We ran r²SCAN on Sc at the Σ3(111)[1-10] coherent twin boundary in fcc Cu (substitutional (Cu replaced), solute loading 6.02 atoms per nm²) (remark: the solute's site lies off the boundary plane) and found that its min. Sc-Cu interatomic distance, d_min is 2.53 Å, its Q_Bader of solute Sc is 1.46 e and its normal expansion relative to the clean grain boundary is 0.26 Å.